Calculated properties

amorphous In-Ga-Zn oxide (In:Ga:Zn = 2:1:2), In atom (bonded to 5 O at 2.11 to 2.26 Å), defect-free, quenched sample 5; LAK on r²SCAN geometries (remark: such values missed their lab check, which had only other elements; a learned potential made the glass); ¹¹⁵In nuclear quadrupole coupling constant (C_Q): 242 MHz
excess Ir atom dissolved in methylated organosilicate (SiCOH), one –CH3 per Si, in charge state 0, mean value across supercells; DD-PBE0 on r²SCAN geometries (remark: not checked against measurements; the glass is a bond-switching model; a saddle is unconfirmed); barrier to diffuse 10 Å from its lowest-energy site: 2.28 eV
bare W(110), band of the antisymmetric N-C stretch of CH3 bonded to N (mixed with the rock of CH3 bonded to N; the higher in wavenumber of 2 such; one mode per cell) at the reacting site after the step SiMe3(NMe2) → SiMe3* + NMe2*, 1.1 nm² cell; r²SCAN+rVV10 (remark: such values missed their lab check in r2SCAN+rVV10; the product may have lower forms); harmonic frequency: 1099 1/cm
amorphous SiO₂ structure of typical density obtained via bond-switching moves, one HF molecule, at one cell's bottleneck, in a ring of 8 Si and 8 O atoms, centred 2.02 Å from the nearest atom of the undisturbed glass, closest contact H to O 1.50 Å; r²SCAN+rVV10 (remark: the glass is a bond-switching model); distance covered in the barrier-crossing hop: 2.9 angstrom; largest net host-atom displacement for the hop across the barrier: 0.5 angstrom; single-jump Ea from the less stable side (coarser settings): 0.09 eV; migration energy Em for that individual jump from its deeper side, computed with coarser settings: 0.58 eV
orthorhombic Hf₀.₅Zr₀.₅O₂(100) slab supported on non-crystalline SiO₂, Zr atom (bonded to 1 H at 2.00 Å and 6 O at 2.06 to 2.20 Å; bonded to the added H; 1.6 Å into the orthorhombic Hf0.5Zr0.5O2 from the interface) at an O vacancy with added 2 H (charge +2; at the interface) in a stack; PBEsol ΔSCF on HSE06 geometries (remark: atoms' shifts narrowly missed their lab check; one small model of the interface; the alloy is an ordered stand-in); Zr 3d core-level shift relative to the same atom in the defect-free structure: 0.69 eV; initial-state Zr 3d binding energy shift relative to the same atom in the defect-free structure: 0.83 eV; final-state (screening) contribution to the Zr 3d binding energy shift relative to the same atom in the defect-free structure: -0.14 eV
rhombohedral LaAlO₃, Sr-for-La substitution (Sr_La), charge state -1; r²SCAN (remark: such values missed their lab check); mean initial-state O 1s binding energy shift of 3 atoms at 2.6 Å from the defect centre, relative to the pristine crystal: -0.30 eV; mean initial-state O 1s binding energy shift of 6 atoms at 2.7 Å from the defect centre, relative to the pristine crystal: -0.20 eV; mean initial-state O 1s binding energy shift of 3 atoms at 2.9 Å from the defect centre, relative to the pristine crystal: -0.14 eV
GaAs (space group F-43m), Mg on Ga's site at the Ga core of the Frank partial of vacancy type, Burgers vector 1/3⟨111⟩, line along ⟨110⟩, fault plane (111), lowest core structure found, one defect per 16.0 Å of line; HSE06 on r²SCAN geometries (remark: not checked against measurements); most stable charge state at the dislocation core with the Fermi level at mid-gap: -1 e; equilibrium charge state q in the bulk for EF = E_VBM + Eg/2: -1 e
single Pd adatom on Si(100)-(2×1):Cl (1 Cl per Si dimer atom); r²SCAN+rVV10 (remark: the adatom is metastable, as it's lower once it enters or rearranges the surface); d_min(adatom–Si) at the lowest-energy adsorption site: 2.36 angstrom; height above the topmost atom of the clean surface at the most stable adsorption site: -2.51 angstrom; Bader charge at the lowest-energy site: -0.29 e; absolute value of the Hirshfeld-projected spin moment on the adatom, most stable site: 0.00 μB
amorphous HfO₂ surface with 6.7 OH groups per nm², band of the antisymmetric Hf-O stretch of O bonded to two Hf (one mode per cell) at the reacting site before the step O-HfCl3* + H2O → O-HfCl2(OH)* + HCl (earlier: HfCl4 binds at O-H and loses Cl as HCl), cell area 1.2 nm²; GGA-PBEsol (remark: not checked against measurements; one small patch, and a learned potential made the glass; rough, from few k-points); infrared intensity per cell, sum of the two in-plane polarizations: 920 km/mol
Ga₂O₃ in the amorphous state, Ga atom (with a share of the trapped electrons; neighbours O at 1.89, 1.91 and 2.00 Å; nearest metal Ga at 2.54 Å; 1.4 Å from the defect) at an O vacancy (charge 0; the missing O was bonded to 3 Ga; nearest metals Ga at 1.4 Å, Ga at 1.7 Å, Ga at 2.3 Å, Ga at 3.0 Å and Ga at 3.6 Å); r²SCAN ΔSCF (remark: not checked against measurements; a learned potential made the glass); ΔBE(Ga 2p) relative to the Ga mean in the defect-free film: -0.52 eV
non-crystalline In-Ga oxide of metal composition In:Ga = 1:1, O atom (bonded to 1 In and 2 Ga; 2.75 Å from the defect) at an O vacancy with one H 2.6 Å away (charge -1; as H on metal; the missing O was bonded to 2 In and 1 Ga; the metals nearest to the vacant site are Ga at 1.6 Å, In at 1.9 Å, In at 2.0 Å, Ga at 3.6 Å and In at 3.7 Å); r²SCAN (remark: not checked against measurements; a learned potential made the glass; metals trap two of the electrons, and in HSE06 such forms are almost never as stable as charge +1; without the cell's charged background, about 0.2 eV higher per unit of positive charge; with the core hole its sign may differ); initial-state O 1s core-level binding energy shift relative to the O average in the defect-free film: 0.00 eV; ΔEB(O 1s, initial state) with respect to the same site in the defect-free cell: -0.24 eV
zinc-blende GeSi (space group F-43m), Ir on Ge's site, ordered model, neutral, 1 unpaired electron; HSE (remark: from a small supercell, whose images affect the defect strongly); minimum principal value of the onsite force-constant tensor Φii of the iridium atom: 17.4 eV/Å²; intermediate principal on-site spring constant k_mid of iridium: 17.4 eV/Å²; on-site force constant of Ir along the stiffest direction: 20.1 eV/Å²